Calculated properties

When Zr<sub>3</sub>AuC (Cmcm, no. 63) is calculated with DFT (r2SCAN), the single-crystal elastic constant C44 is 70.2 GPa, the single-crystal elastic constant C55 is 83.4 GPa and the single-crystal elastic constant C66 is 66.0 GPa.
We ran r²SCAN+U on CsVF<sub>5</sub> (C2/c, no. 15) and found that its theoretical density is 3.53 g/cm³.
When LuCuO2 (P63/mmc) is calculated with hybrid DFT (HSE06), the theoretical energy band gap is 3.91 eV.
When Ra<sub>3</sub>Fe<sub>3</sub>TaSi<sub>2</sub>O<sub>14</sub> (P321, no. 150) is calculated with r²SCAN+U, the ab-plane hole mass is 6.8 mₑ and the c-axis hole effective mass is 6.5 mₑ.
When Ca<sub>3</sub>Ce<sub>2</sub>TiP<sub>6</sub> (C2/m, no. 12) is calculated with r²SCAN shifted to the HSE06 gap, the refractive index n along [010] at λ = 589 nm is 3.68, the principal refractive index at 589 nm (10° from a) is 3.69 and the refractive index at 589 nm at 30° to the c axis is 3.21.
We ran r²SCAN with spin–orbit coupling on ScIn3S6 (R3) and found that its SOC-induced valence-band spin splitting is 22 meV and its conduction-band spin splitting is 0.00 meV.
When La<sub>3</sub>Pt<sub>4</sub>Ge<sub>6</sub> (P2<sub>1</sub>/m, no. 11) is calculated with DFT (r2SCAN), the density of states at the Fermi level with spin-orbit coupling is 0.36 per eV per atom.
When Nb<sub>3</sub>Ru<sub>4</sub>Zn (P4/mmm, no. 123) is calculated with DFT (r2SCAN), the plasma frequency is 3.40 eV, the rms electron group velocity at E<sub>F</sub> is 4.05 ×10⁵ m/s and the λ × ρ<sub>0</sub> is 18.9 ×10⁻¹⁶ Ω m².
When BaSrLaWO<sub>6</sub> (P-1, no. 2) is calculated with r²SCAN+U, the m<sub>h</sub> at 6° to [001] is 3.4 mₑ, the effective mass of holes at an angle of 4° to [1−10] is 6.5 mₑ and the effective mass of holes at an angle of 7° to [110] is 10 mₑ.
When Ti<sub>8</sub>ZnC<sub>4</sub> (C2/m, no. 12) is calculated with DFT (r2SCAN), the ε″ (interband, 0.5 eV) is 58, the ε″ (interband, 0.75 eV) is 38, the ε″ (interband, 1 eV) is 32, the ε″ (interband, 1.25 eV) is 22, the ε″ (interband, 1.5 eV) is 18 and the ε″ (interband, 2 eV) is 14.
When RbFeF<sub>3</sub> (Cmmm, no. 65) is calculated with r²SCAN+U, the principal EFG component V<sub>zz</sub> at the Rb site is -1.19 ×10²¹ V/m², the Rb quadrupolar asymmetry parameter η<sub>Q</sub> is 0.02, the magnitude of C<sub>Q</sub>(Rb) is 3.83 MHz, the highest ν<sub>NQR</sub>(Rb) is 1.91 MHz, the principal EFG component V<sub>zz</sub> at the Fe site is 20.9 ×10²¹ V/m² and the Fe quadrupolar asymmetry parameter η<sub>Q</sub> is 0.05.
When Ba3NpHf2O9 (P-3m1) is calculated with DFT (r2SCAN), the ab-plane hole mass is 14 mₑ and the c-axis hole effective mass is 40 mₑ.
When NiAs-type cobalt monoantimonide (P6<sub>3</sub>/mmc, no. 194) is calculated with DFT (r2SCAN), the bulk modulus K is 113 GPa.
When Hf4NbPd3 (P4/mmm) is calculated with DFT (r2SCAN), the ρλ figure of merit along the worst transport axis is 20.0 ×10⁻¹⁶ Ω m².
We ran hybrid DFT (HSE06) on FrIrGe (P4/nmm) and found that its theoretical energy band gap is 0.00 eV.
When ordered Ba<sub>0.25</sub>Sr<sub>0.75</sub>Zn<sub>2</sub> (P3m1, no. 156) is calculated with DFT (r2SCAN), the average Bader volume per Ba atom is 27.1 Å³, the average Bader volume per Sr atom is 20.5 Å³ and the average Bader volume per Zn atom is 23.3 Å³.